Computed values

Formula & Space group & Functional & Result \\
\hline
Ni$_2$RuZnN & #123 & r2SCAN & Ni-3d N(E$_F$) per eV per Ni atom 0.54; Ru-4d N(E$_F$) per eV per Ru atom 1.02; Zn-3d N(E$_F$) per eV per Zn atom 0.002; N-2p N(E$_F$) per eV per N atom 0.21 \\
SrPd$_3$Rh$_4$O$_{12}$ & #204 & r2SCAN & Sr-4d N(E$_F$) per eV per Sr atom 0.060; Pd-4d N(E$_F$) per eV per Pd atom 1.00; Rh-4d N(E$_F$) per eV per Rh atom 0.79; O-2p N(E$_F$) per eV per O atom 0.39 \\